otherwise Cl-covered Ge(001)-2×1, reaction CH3* + H* → CH4(g) (recombinative desorption) at the two atoms of one dimer (Ge-CH3 and Ge-H), 2.56 nm² cell | HSE06-D3(BJ)//r2SCAN+rVV10 (remark: not checked against measurements) | reaction energy (to the separated products) 1.14 eV | reaction energy (to the adsorbed products, before desorption) 0.83 eV | desorption energy of the gaseous product 0.31 eV